Computed values

| crystal | symmetry | system | method | valence band maximum below the vacuum level [eV] |
|---|---|---|---|---|
| Zr3N4 | Pnma | (100) surface | DFT (r2SCAN) | 4.7 |
| CaLaAlHfO6(010) surface | Pc, monoclinic | - | DFT (r2SCAN) | 6.1 |
| NaLi2Sb(111) surface | Fm-3m, cubic | - | r2SCAN+rVV10 | 2.6 |
| chalcopyrite LiGaTe2 | I-42d | (110) surface | DFT (r2SCAN) | 5.8 |
| KCaSF(001) surface | Pnma, orthorhombic | - | DFT (r2SCAN) | 5.1 |
| LiLa2AgO4(110) surface | P4/mmm, tetragonal | - | DFT (r2SCAN) | 4.9 |
| Sc3RuBr4(100) surface | P21/m, monoclinic | - | r2SCAN+rVV10 | 4.9 |
| Sc3C2Cl(0001) surface | P-3m1, trigonal | - | r2SCAN+rVV10 | 4.6 |